Calculated properties

| Crystal | Symmetry | System | Method | Remark | Result |
|---|---|---|---|---|---|
| Mg₃In₂S₆ (magnesium indium sulfide) | R3 | - | evGW0 from r2SCAN | - | evGW0 direct band gap 3.61 eV |
| chalcopyrite AgInS₂ | - | - | r2SCAN's bands fitted to HSE06's (with spin-orbit coupling) | - | band gap used in the calculation (HSE06 with spin-orbit coupling) 1.48 eV |
| Cu₅ZnP (copper zinc phosphide) | P4/mmm | - | DFT (r2SCAN) | - | phonon-limited resistivity at room temperature along the most conductive direction (r2SCAN) 10.23 micro-ohm cm; resistivity ratio of the least conductive to the most conductive direction at the r2SCAN level 1.00; ρph(77 K) from Ziman's formula with r2SCAN 1.68 micro-ohm cm; phonon-limited (1/ρ)(dρ/dT) at room temperature from r2SCAN 0.364 % per K; Drude mean free time of electrons at room temperature from the r2SCAN functional 10.7 fs; ħω_p (r²SCAN) 6.68 eV |
| MgMnSiO₄(101) surface | Imma | - | DFT (r2SCAN) | perhaps lowered by a distortion | surface energy per unit area 0.4 J m⁻² |
| Ga5P3Se3 | Pmm2 | - | r2SCAN+rVV10 | - | calculated smallest direct gap 1.22 eV |
| SrRh2P2 | I4/mmm | (116) surface | DFT (PBEsol) | - | WF 3.5 eV |
| InGeTe | R3̄m | - | hybrid DFT (HSE06) | - | net magnetization 0.0 μ_B/atom |
| Ca₃Ni₂Zn₂P₄ (calcium nickel zinc phosphide) | P3̄m1 | - | DFT (r2SCAN) | - | shear modulus μ 49 GPa; Young's modulus of elasticity 124 GPa |